Calculated properties

Within r2SCAN meta-GGA, Li-site Ag (next to 6 Cl) in ordered LiCl0.75Br0.25 (Pm-3m, #221) (1 in 16) is found to have a substitution energy of 3.0 eV. Sn-site In (site 1 of 2) in ZrSn3Se8 (zirconium tin selenide) (P2/m, #10) (1 in 9) was studied in optPBE-vdW (remark: doubtful: it includes the strain energy of another functional's geometry), where its substitution energy equals 0.3 eV. Within OFR2, Au-site Nb in β-Ti3Au (1 in 8) (remark: doubtful: it includes the strain energy of another functional's geometry) is found to have a substitution energy of 2.2 eV. Within HSE06 hybrid DFT, Cd-site Zn (site 4 of 7) in Cd7Se2Te5 (R3m, #160) (1 in 21) (remark: doubtful: it includes the strain energy of another functional's geometry) is found to have a substitution energy of 0.1 eV. Bi-site Zr in CaBi2O4 (calcium bismuth oxide) (C2/m, #12) (1 in 8) was studied in r2SCAN+rVV10, where its substitution energy equals -4.6 eV. Bi substituting for Pb in PbZnSe2 (P63mc) (1 in 8) was studied in rev-vdW-DF2 (remark: doubtful), where its substitution energy equals 0.8 eV. Within PET-OMat-S+D3(BJ) (machine-learned potential), Li-site Zn in LiAg3Br4 (lithium silver bromide) (I-42m, #121) (1 in 4) is found to have a substitution energy of 2.5 eV. Within r2SCAN meta-GGA, Pd-site Ag in Mg-Pd-Au compound MgPd3Au3 (P63/m, #176) (1 in 12) is found to have a substitution energy of 0.3 eV. Within GGA-PBEsol, Mo-site Sn in HfZrMoN3 (hafnium zirconium molybdenum nitride) (P63mc, #186) (1 in 8) is found to have a substitution energy of 2.9 eV. Within r2SCAN+D3(BJ)-ATM, Ge substituting for In (site 4 of 4) in CdIn4P4S (R3m) (1 in 16) is found to have a substitution energy of 1.5 eV. Within SevenNet-l3i5 (machine-learned potential), Ti-site Gd in anatase TiO2 (I41/amd, #141) (1 in 10) is found to have a substitution energy of 1.5 eV. P substituting for Se in Cs2Pt3Se4 (Fmmm) (1 in 16) was studied in GGA-PBEsol, where its substitution energy equals 0.8 eV. Within r2SCAN+rVV10, S substituting for O (site 2 of 3) in Sr2MnGe2O7 (P-421m) (1 in 28) (remark: doubtful: it includes the strain energy of another functional's geometry) is found to have a substitution energy of 2.1 eV. Within GGA-PBEsol, Mo-site K in α-MoB2 (P6/mmm, #191) (1 in 8) is found to have a substitution energy of 4.0 eV. Within r2SCAN meta-GGA, Au-site Cu in Heusler ZrAu2In (Fm-3m, #225) (1 in 16) is found to have a substitution energy of 0.6 eV. Sr-site K in SrP4 (strontium phosphide) (P-1, #2) (1 in 6) was studied in TM (remark: doubtful: it includes the strain energy of another functional's geometry), where its substitution energy equals 2.0 eV.